Simulation summary

[HSE06] HfSiO4 (hafnium orthosilicate) (space group I41/amd, no. 141), Mn atom occupying a Hf lattice site (MnHf), charge 0, spin 3/2, about C2v symmetry, nucleus: O with 1 Si at 1.64 Å, 1 Mn at 2.10 Å and 1 Hf at 2.27 Å, 2.1 Å from the atom with the most spin, mean of 2 alike: isotropic part of the ¹⁷O hyperfine tensor = -4.66 MHz, anisotropic part b of the ¹⁷O hyperfine interaction (A∥ = a_iso + 2b) = 1.83 MHz, ¹⁷O quadrupole coupling constant = -4.78 MHz, quadrupole asymmetry parameter = 0.88, spin density integrated over the atom's Voronoi cell = -0.001 electrons, Ns↑ − Ns↓ in the atom's PAW sphere = 0.001 electrons
[DD-PBE0 on HSE06 geometries] cassiterite (stannic oxide), Ta–Zn complex (TaSn–ZnSn), charge +1, spin 1, about C1 symmetry, nucleus: O with 2 Sn at 2.19 to 2.21 Å and 1 Zn at 2.22 Å, 2.88 Å from the atom with the most spin: isotropic part of the ¹⁷O hyperfine tensor = -25.1 MHz, anisotropic part b of the ¹⁷O hyperfine interaction (A∥ = a_iso + 2b) = -66.6 MHz, ¹⁷O quadrupole coupling constant = -13.7 MHz, spin density integrated over the atom's Voronoi cell = 0.928 electrons
[HSE06] MgO (magnesia), Sc–Sc complex (ScMg–ScMg), charge 0, spin 1, about D2h symmetry, nucleus: O with 4 Mg at 2.00 to 2.15 Å and 2 Sc at 2.17 Å, 2.17 Å from the atom with the most spin, mean of 2 alike: isotropic part of the ¹⁷O hyperfine tensor = 1.78 MHz, anisotropic part b of the ¹⁷O hyperfine interaction (A∥ = a_iso + 2b) = 2.06 MHz, ¹⁷O quadrupole coupling constant = 0.89 MHz, quadrupole asymmetry parameter = 0.62, spin density integrated over the atom's Voronoi cell = 0.077 electrons, Ns↑ − Ns↓ in the atom's PAW sphere = -0.001 electrons
[PBEsol on HSE06 geometries] HfO2 (space group Pca21), La on Hf's site next to La on Hf's site, charge -1, spin 1/2, about C1 symmetry, nucleus: O with 3 Hf at 2.07 to 2.14 Å, 2.68 Å from the atom with the most spin (remark: this charge is never the stable one; the defect's images may have set the spin's place; the electron may be partly the host's own): isotropic part of the ¹⁷O hyperfine tensor = -4.38 MHz, anisotropic part b of the ¹⁷O hyperfine interaction (A∥ = a_iso + 2b) = -9.68 MHz, ¹⁷O quadrupole coupling constant = 0.80 MHz, spin density integrated over the atom's Voronoi cell = 0.061 electrons
[HSE06] alpha-aluminum oxide, Y–Y complex (YAl–YAl), charge +2, spin 1, about C1 symmetry, nucleus: O with 4 Al at 1.88 to 2.02 Å, 2.46 Å from the atom with the most spin: isotropic part of the ¹⁷O hyperfine tensor = -7.36 MHz, anisotropic part b of the ¹⁷O hyperfine interaction (A∥ = a_iso + 2b) = -9.29 MHz, ¹⁷O quadrupole coupling constant = -1.16 MHz, quadrupole asymmetry parameter = 0.49, spin density integrated over the atom's Voronoi cell = 0.106 electrons, Ns↑ − Ns↓ in the atom's PAW sphere = 0.003 electrons
[r2SCAN on HSE06 geometries] HfZrO4 (HZO) (space group Pc, no. 7), Si–vacancy complex (SiHf–VO), polar orthorhombic phase, Hf and Zr in alternate (001) planes, charge -1, spin 1/2, on the O site with 2 Hf and 1 Zr at a mean 2.11 Å, about C1 symmetry, nucleus: O with 2 Zr at 2.05 to 2.13 Å and 1 Hf at 2.09 Å, 3.04 Å from the atom with the most spin (remark: in a test radical the isotropic part was over 25% off the all-electron value): isotropic part of the ¹⁷O hyperfine tensor = -10.7 MHz, anisotropic part b of the ¹⁷O hyperfine interaction (A∥ = a_iso + 2b) = -1.30 MHz
[HSE06] rutile GeO2 (space group P42/mnm), Y on Ge's site, charge 0, spin 1/2, about Cs symmetry, nucleus: O with 3 Ge at 1.88 to 1.93 Å, 2.58 Å from the atom with the most spin, mean of 2 alike: isotropic part of the ¹⁷O hyperfine tensor = -7.20 MHz, anisotropic part b of the ¹⁷O hyperfine interaction (A∥ = a_iso + 2b) = -7.85 MHz, ¹⁷O quadrupole coupling constant = 7.60 MHz, quadrupole asymmetry parameter = 0.13, spin density integrated over the atom's Voronoi cell = 0.041 electrons, Ns↑ − Ns↓ in the atom's PAW sphere = 0.001 electrons
[HSE06] A-type lanthana, Cr atom occupying a La lattice site (CrLa), charge +1, spin 1, about C3v symmetry, nucleus: O with 1 Cr at 1.82 Å and 3 La at 2.40 to 2.41 Å, 1.82 Å from the atom with the most spin: isotropic part of the ¹⁷O hyperfine tensor = -0.24 MHz, anisotropic part b of the ¹⁷O hyperfine interaction (A∥ = a_iso + 2b) = 4.82 MHz, ¹⁷O quadrupole coupling constant = -4.08 MHz, quadrupole asymmetry parameter = 0.00, spin density integrated over the atom's Voronoi cell = 0.048 electrons, net p-electron spin within the atom's projector augmented-wave sphere = 0.030 electrons
[r2SCAN on HSE06 geometries] anatase titania, Co atom occupying a Ti lattice site (CoTi), charge -1, spin 2, about Cs symmetry, nucleus: O with 1 Co at 1.88 Å and 2 Ti at 1.92 to 1.97 Å, 1.88 Å from the atom with the most spin (remark: in a test radical the isotropic part was over 25% off the all-electron value): isotropic part of the ¹⁷O hyperfine tensor = -22.0 MHz, anisotropic part b of the ¹⁷O hyperfine interaction (A∥ = a_iso + 2b) = -3.27 MHz
[HSE06] baddeleyite (zirconium dioxide), Nb atom occupying a Zr lattice site (NbZr), charge -1, spin 1, about C1 symmetry, nucleus: O with 3 Zr at 2.14 to 2.22 Å and 1 Nb at 2.27 Å, 2.27 Å from the atom with the most spin: isotropic part of the ¹⁷O hyperfine tensor = 1.69 MHz, anisotropic part b of the ¹⁷O hyperfine interaction (A∥ = a_iso + 2b) = 1.02 MHz, ¹⁷O quadrupole coupling constant = -1.15 MHz, quadrupole asymmetry parameter = 0.45, spin density integrated over the atom's Voronoi cell = 0.045 electrons, Ns↑ − Ns↓ in the atom's PAW sphere = -0.001 electrons
[HSE06] cubic yttria, Si–Si complex (SiY–SiY), charge +1, spin 1/2, on the Y site with 6 O at a mean 2.28 Å and the Y site with 6 O at a mean 2.28 Å, about C1 symmetry, nucleus: O with 4 Y at 2.24 to 2.29 Å, 4.23 Å from the atom with the most spin (remark: this charge is never the stable one): isotropic part of the ¹⁷O hyperfine tensor = -15.7 MHz, anisotropic part b of the ¹⁷O hyperfine interaction (A∥ = a_iso + 2b) = -3.21 MHz, ¹⁷O quadrupole coupling constant = -1.06 MHz, quadrupole asymmetry parameter = 0.19, spin density integrated over the atom's Voronoi cell = 0.061 electrons, Ns↑ − Ns↓ in the atom's PAW sphere = 0.002 electrons
[PBEsol on HSE06 geometries] β-gallium(III) oxide, Be–Be complex (BeGa–BeGa), charge -1, spin 1/2, on the Ga site with 4 O at a mean 1.84 Å and the Ga site with 4 O at a mean 1.84 Å, about Cs symmetry, nucleus: O with 2 Be at 1.81 Å and 1 Ga at 2.12 Å, with the most spin: isotropic part of the ¹⁷O hyperfine tensor = -34.5 MHz, anisotropic part b of the ¹⁷O hyperfine interaction (A∥ = a_iso + 2b) = -104 MHz, ¹⁷O quadrupole coupling constant = -9.14 MHz, spin density integrated over the atom's Voronoi cell = 0.695 electrons
[DD-PBE0 on HSE06 geometries] tetragonal SrTiO3 (space group I4/mcm), Co on Ti's site, charge -1, spin 2, about C1 symmetry, nucleus: O with 1 Ti at 1.87 Å, 1 Co at 2.02 Å and 2 Sr at 2.66 to 2.67 Å, 2.02 Å from the atom with the most spin (remark: the ground state is unsure; some of the distortion may be the host's own): isotropic part of the ¹⁷O hyperfine tensor = -14.2 MHz, anisotropic part b of the ¹⁷O hyperfine interaction (A∥ = a_iso + 2b) = -2.52 MHz, ¹⁷O quadrupole coupling constant = -1.73 MHz, spin density integrated over the atom's Voronoi cell = 0.111 electrons
[r2SCAN on HSE06 geometries] h-boron nitride, O–vacancy complex (ON–VB), at the measured lattice, charge -1, spin 1/2, about C2v symmetry, nucleus: O with 2 B at 1.36 to 1.37 Å, part of the defect, 2.71 Å from the atom with the most spin (remark: in a test radical the isotropic part was over 25% off the all-electron value): isotropic part of the ¹⁷O hyperfine tensor = 5.58 MHz, anisotropic part b of the ¹⁷O hyperfine interaction (A∥ = a_iso + 2b) = 0.27 MHz
[HSE06] alpha-quartz SiO2 (space group P3221), As on Si's site next to Hf on Si's site, charge 0, spin 1/2, about C1 symmetry, nucleus: O with 1 Si at 1.63 Å, 1 As at 1.86 Å and 1 Hf at 2.84 Å, 1.86 Å from the atom with the most spin (remark: this charge is never the stable one): isotropic part of the ¹⁷O hyperfine tensor = -125 MHz, anisotropic part b of the ¹⁷O hyperfine interaction (A∥ = a_iso + 2b) = -38.8 MHz, ¹⁷O quadrupole coupling constant = -5.78 MHz, quadrupole asymmetry parameter = 0.76, spin density integrated over the atom's Voronoi cell = 0.226 electrons, Ns↑ − Ns↓ in the atom's PAW sphere = 0.015 electrons
[HSE06] Si2N2O (space group Cmc21), B on Si's site next to C on N's site, charge -1, spin 1/2, about C1 symmetry, nucleus: O with 1 B at 1.49 Å and 1 Si at 1.59 Å, 2.56 Å from the atom with the most spin: isotropic part of the ¹⁷O hyperfine tensor = -14.4 MHz, anisotropic part b of the ¹⁷O hyperfine interaction (A∥ = a_iso + 2b) = -4.55 MHz, ¹⁷O quadrupole coupling constant = -6.43 MHz, quadrupole asymmetry parameter = 0.17, spin density integrated over the atom's Voronoi cell = 0.028 electrons, Ns↑ − Ns↓ in the atom's PAW sphere = 0.002 electrons